r²SCAN run on cubic boron monoarsenide (BAs) (No. 216), in shear on (110) along [1-10], other stresses relaxed finished: volume change (at 21% shear strain) = -0.3 %, volume change (at 24.5% shear strain) = -0.5 %, volume change (at 28% shear strain) = -0.9 %, volume change (at 31.5% shear strain) = -1.3 %, volume change (at 35% shear strain) = -1.7 %, volume change (at 38.5% shear strain) = -2.1 %